First-principles data

compound	space group	method	remark	highest Γ-point phonon frequency [cm-1]
tetragonal SrCaLa₂Rh	#123	HSE	without LO-TO splitting	184